Computed values

Calculations on Ag1 Cl6 Co1 Rb2 (Fm$\bar{3}$m) with HSE yield a computed largest eigenvalue gap in the neighborhood of the Fermi level of 2.337 eV and a computed HOMO-LUMO energy gap ΔE$_{HL}$ of 2.337 eV.
Calculations on the $\mathrm{As_{Se}}$ defect (site 2 of 2) in S1 Se2 (P2$_{1}$) (1 in 24) with HSE06+D3(BJ) (remark: doubtful) yield a computed largest eigenvalue gap in the neighborhood of the Fermi level of 1.244 eV.